Computed values

We ran r²SCAN on a neutral Zn vacancy (site 1 of 2) in Ca5AuZn4 [P4/mmm] (40-atom cell) and found that its mean density of states in a window of roughly ±0.4 eV centred on EF is 0.641 states/eV per atom.
We ran HSE06 on V substituting for W in WP2 [C2/m] (16.7% V) and found that its mean density of states in a window of roughly ±0.4 eV centred on EF is 0.288 states/eV per atom.
When a Lu substitutional on Mn (next to 8 Mn) in Heusler-type Mn₃Si (1 out of 24) is calculated with PBEsol+DMFT, the maximum long-time d-shell magnetic moment in the paramagnetic phase is 2.387 μ_B and the maximum instantaneous local moment of a d shell is 2.812 μ_B.
When an Al substitutional on Si in Fe3C-type Pt₃Si (1 out of 8) is calculated with r²SCAN, the unit cell dimension a is 5.600 Å, the lattice constant b is 7.656 Å, the unit cell dimension c is 5.543 Å, the doped-site bond distance d_avg, averaged over the 6 nearest neighbours is 2.505 Å and the relative change in volume per atom is 0.086 %.
We ran HSE06 on a sheet of PtNb₂Te₆ (platinum niobium telluride) [C2/m, no. 12] (1L nanosheet) and found that its vacuum work function is 4.83 eV.
We ran r²SCAN+rVV10 on intermetallic Zr₂Co₂Al(100) surface [P4/mbm, no. 127] (3.4 Å thick layer) and found that its vacuum work function is 3.26 eV.
We ran SevenNet-l3i5+D3(BJ) (machine-learned potential) on a Cl substitutional on F (site 6 of 6) in ZnAs₂F₁₂ [P1̄, no. 2] (1 out of 36) and found that its substitution energy is 2.07 eV.
When a neutral Au interstitial in La3Au3Zn8 [P-1] (28-atom cell) is calculated with HSE06, the mean density of states in a window of roughly ±0.4 eV centred on EF is 0.397 states/eV per atom.